{"compound": "BiInS₃", "space_group": "No. 11", "method": "PBEsol", "Voigt–Reuss–Hill shear modulus [GPa]": 15.11, "polycrystalline Young's modulus (Hill) [GPa]": 38.26, "ν (Hill average)": 0.266, "polycrystalline P-wave velocity [km/s]": 2.909, "aggregate shear-wave velocity VS [km/s]": 1.642}
{"compound": "InGa₂B₂Bi₅", "space_group": "No. 160", "method": "WC", "remark": "doubtful: it includes the strain energy of another functional's geometry", "ΔHf [eV atom⁻¹]": 0.50}
{"compound": "TiTaGaC", "space_group": "P-3m1", "method": "MACE-MPA-0 (machine-learned potential)", "ΔHf [eV atom⁻¹]": -0.68}
{"compound": "Pd4AuIn", "space_group": "C2/m", "method": "PET-MAD-S 1.6 (machine-learned potential)", "bulk modulus K [GPa]": 143}
{"compound": "Cd₂Be₂SSe₃", "space_group": "No. 38", "method": "HSE06", "theoretical smallest direct gap [eV]": 2.470}
{"compound": "SrSe₄", "space_group": "No. 65", "method": "r²SCAN", "ΔHf [eV atom⁻¹]": -0.79}
{"compound": "Pd5AgTe", "space_group": "P4/mmm", "method": "PBEsol", "ρ(300 K) [micro-ohm cm]": 8.5}
{"compound": "SrCa3Ge2O8", "space_group": "Pm", "system": "on the lattice of SrCa3Sn2O8", "method": "PBEsol+D3(BJ)", "theoretical smallest direct gap [eV]": 2.371}
{"compound": "Zr₆GaGe", "space_group": "No. 187", "method": "HSE06", "theoretical band gap Eg [eV]": 0.00}
{"compound": "W2Mo2S7Se", "space_group": "P3m1", "system": "+1.5% biaxial strain in the (0001) plane, other dimensions held", "method": "HSE06+D3(BJ)", "theoretical band gap Eg [eV]": 0.85}
{"compound": "LaInSe2", "space_group": "R3m", "method": "PBEsol", "lowest zone-center optical phonon frequency (negative if imaginary) [cm-1]": 46.15}
{"compound": "RuNiZn₂", "space_group": "No. 123", "system": "on the lattice of FeNiZn2", "method": "HSE06", "remark": "without LO-TO splitting", "highest phonon wavenumber at q = 0 (without LO–TO splitting) [cm-1]": 244}
{"compound": "Ta₂Ti₃CN₄", "space_group": "No. 187", "method": "PET-OMat-S (machine-learned potential)", "lowest zone-center optical phonon frequency (negative if imaginary) [cm-1]": 87.86}
{"compound": "CaThI₄Br₂", "space_group": "No. 5", "method": "r2SCAN+D3(BJ)", "remark": "doubtful", "orientationally averaged effective hole mass (harmonic average) [m_e]": 1.353}
{"compound": "HfTiZrPd", "space_group": "No. 99", "method": "MS2", "electronic density of states near the Fermi level (within about 0.2 eV) [states/eV per atom]": 0.930, "average Fermi velocity [10⁵ m/s]": 2.955}
{"compound": "Cs₂SnH₆", "space_group": "No. 225", "method": "PET-OMat-S (machine-learned potential)", "bulk modulus K [GPa]": 11}
{"compound": "Sc₃N", "space_group": "No. 167", "method": "HSE06", "theoretical band gap Eg [eV]": 0.00}
{"compound": "MgZn₂Te₃", "space_group": "No. 156", "method": "HSE06", "theoretical smallest direct gap [eV]": 2.298}
{"compound": "KAgF₂", "space_group": "No. 166", "method": "HSE06", "theoretical smallest direct gap [eV]": 5.276}
{"compound": "InAlSb₂", "space_group": "No. 115", "system": "-1% biaxial strain in the (001) plane", "method": "r²SCAN", "unit cell dimension a [Å]": 4.454, "lattice parameter c [Å]": 6.432, "ρ [g cm⁻³]": 5.015, "mean distance to the closest neighbouring atom [Å]": 2.717, "shortest center-to-vertex distance in the Al coordination polyhedron [Å]": 2.686, "longest Al–neighbour distance in the first coordination sphere [Å]": 2.686}
{"compound": "FePd₂Pt", "space_group": "No. 123", "method": "r2SCAN+rVV10", "cell volume per atom [Å³ per atom]": 14.3}
{"compound": "SrCaHgF₆", "space_group": "No. 44", "method": "PBEsol", "ΔHf [eV atom⁻¹]": -3.10}
{"compound": "Zr₃Ti₃Te₄", "space_group": "No. 38", "system": "-1% uniaxial strain along [100]", "method": "HSE06+D3(BJ)", "theoretical band gap Eg [eV]": 0.00}
{"compound": "TaCo₃Zn₂", "space_group": "No. 123", "method": "r²SCAN", "remark": "doubtful", "ΔHf [eV atom⁻¹]": -0.03}
{"compound": "CaSnSb₂O₈", "space_group": "No. 65", "method": "r²SCAN", "lowest zone-center optical phonon frequency (negative if imaginary) [cm-1]": 94.15}
{"compound": "Ga₂PBi", "space_group": "No. 115", "system": "on the lattice of Ga2PSb", "method": "mTASK", "theoretical band gap Eg [eV]": 0.31}
{"compound": "Ti₂AgAl₃", "space_group": "No. 166", "method": "PBEsol", "electronic density of states near the Fermi level (within about 0.2 eV) [states/eV per atom]": 0.926, "spin polarization ratio near the Fermi energy [%]": -9.60, "Voigt–Reuss–Hill shear modulus [GPa]": 85.06, "polycrystalline Young's modulus (Hill) [GPa]": 207.1, "elastic tensor component C11 [GPa]": 229.3, "elastic tensor component C12 [GPa]": 58.37}
{"compound": "BaWO₃", "space_group": "No. 221", "method": "r²SCAN", "unit cell dimension a [Å]": 4.042, "ρ [g cm⁻³]": 9.284, "mean distance to the closest neighbouring atom [Å]": 2.188, "mean bond length at the Ba site for 12-fold coordination [Å]": 2.858}
{"compound": "Mg₃Rh₂PdIn₃", "space_group": "No. 189", "method": "PET-OMat-S (machine-learned potential)", "elastic tensor component C44 [GPa]": 36.36, "ν (Hill average)": 0.338, "polycrystalline P-wave velocity [km/s]": 4.199, "aggregate shear-wave velocity VS [km/s]": 2.078, "Debye characteristic temperature from elastic data [K]": 263.6}
{"compound": "SrAgAs", "space_group": "No. 194", "method": "PET-OMAD-S (machine-learned potential)", "bulk modulus K [GPa]": 53}
{"compound": "Ti₂Au", "space_group": "No. 140", "method": "EAM (force field)", "cell volume per atom [Å³ per atom]": 19.0}
{"compound": "Zr₂InAl", "space_group": "No. 123", "method": "PBEsol", "electronic density of states near the Fermi level (within about 0.2 eV) [states/eV per atom]": 0.725, "average Fermi velocity [10⁵ m/s]": 4.016, "Voigt–Reuss–Hill shear modulus [GPa]": 55.73, "polycrystalline Young's modulus (Hill) [GPa]": 142.5, "elastic tensor component C11 [GPa]": 175.9, "elastic tensor component C12 [GPa]": 72.43}